Calculated properties

[r²SCAN] cubic BAs (space group F-43m), Cr on B's site: net atomic charge of Cr from Bader analysis, defect charge state +1 = 0.90 e, net atomic charge of Cr from Bader analysis, defect charge state 0 = 0.86 e, net atomic charge of Cr from Bader analysis, defect charge state -2 = 0.71 e
[HSE06 (partly with r2SCAN force constants) + T-matrix and Boltzmann transport] zincblende GeSi (space group F-43m), Ru incorporated on the Si sublattice, ordered structure, neutral charge state, defect concentration 1×10²⁰ cm⁻³ (remark: the same calculation in r2SCAN missed its lab check; from a small supercell, whose images affect the defect strongly; the real, disordered material conducts heat much less well): average rate of phonon scattering by defects at 0.5 THz from bond-stiffness changes alone = 0.0040 ns⁻¹, average rate of phonon scattering by defects at 1 THz from bond-stiffness changes alone = 0.067 ns⁻¹, average rate of phonon scattering by defects at 1.5 THz from bond-stiffness changes alone = 0.39 ns⁻¹, average rate of phonon scattering by defects at 2 THz from bond-stiffness changes alone = 1.8 ns⁻¹, average rate of phonon scattering by defects at 3 THz from bond-stiffness changes alone = 71 ns⁻¹, average rate of phonon scattering by defects at 4 THz from bond-stiffness changes alone = 49 ns⁻¹